Calculated properties

Crystal, Space group, System, Method, Remark, ¹⁹F isotropic hfc constant [MHz], Axial component b of the fluorine-19 hyperfine interaction (A∥ = a_iso + 2b) [MHz]
o-HfO2, Pca2_1, "fluorine–yttrium complex (F_O–Y_Hf), charge +1, spin 1/2, on the O site with 3 Hf at a mean 2.10 Å, about C1 symmetry, nucleus: F with 2 Hf at 2.18 to 2.23 Å, 1 Y at 2.20 Å and 1 O at 2.40 Å, part of the defect, 3.16 Å from the atom with the most spin", PBEsol on HSE06 geometries, the electron may be partly the host's own; in a test radical the isotropic part was over 25% off the all-electron value, 0.95, 1.44
monoclinic ZrO2, P21/c, "F on O's site next to Ga on Zr's site, charge -1, spin 1/2, on the O site with 3 Zr at a mean 2.09 Å, about C1 symmetry, nucleus: F with 2 Zr at 2.09 to 2.21 Å, part of the defect, 2.43 Å from the atom with the most spin", HSE, this charge is never the stable one; in a test radical the isotropic part was over 25% off the all-electron value, 453, 32.8
theta-Al2O3, C2/m, "F on O's site next to a vacancy of O, charge 0, spin 1/2, on the O site with 3 Al at a mean 1.83 Å and the O site with 3 Al at a mean 1.79 Å, about C1 symmetry, nucleus: F with 3 Al at 1.92 to 2.14 Å, part of the defect, 2.14 Å from the atom with the most spin", PBEsol on HSE06 geometries, in a test radical the isotropic part was over 25% off the all-electron value, 318, 21.4
monoclinic Ga2O3, -, "fluorine–iron complex (F_O–Fe_Ga), charge +1, spin 5/2, on the O site with 3 Ga at a mean 1.91 Å and the Ga site with 6 O at a mean 2.00 Å, about C1 symmetry, nucleus: F with 2 Ga at 1.92 to 2.20 Å and 1 Fe at 2.19 Å, part of the defect, 2.19 Å from the atom with the most spin", PBEsol on HSE06 geometries, in a test radical the isotropic part was over 25% off the all-electron value, 54.6, 15.6